Calculated properties

Compound  Space group  Method  Reflectance (λ = 450 nm) [%]  Reflectance (λ = 550 nm) [%]  Reflectance (λ = 633 nm) [%]  Reflectance (λ = 650 nm) [%]
η-Ta2N3  -  r²SCAN  37  35  34  35
LaMgSn  P6_3/mmc, hexagonal  r²SCAN  46  47  52  52
Y6BiAs2S3  C2/m  r²SCAN  29  24  20  20
Ti6SiN4  Cmcm, orthorhombic  r²SCAN  52  58  60  60
VW2Ir3  Pmmm, orthorhombic  r²SCAN  60  58  56  56
Sr2Pt3Zn4Ga  P-4m2, tetragonal  r²SCAN  53  63  66  66
Y4TeS2  R-3m, rhombohedral  r2SCAN+rVV10  28  46  50  50
Sr2Zn7Ga  P-4m2, tetragonal  r²SCAN  64  73  71  70
CaCu4Ge2  R-3m, rhombohedral  r²SCAN  34  63  67  67
SnGeSe3  P-31m, trigonal  r2SCAN+rVV10  35  35  35  34
AlB2-type CaGa2  P6/mmm, hexagonal  r²SCAN  32  54  55  54
AsSe5  Cm, monoclinic  r2SCAN+rVV10  47  42  43  42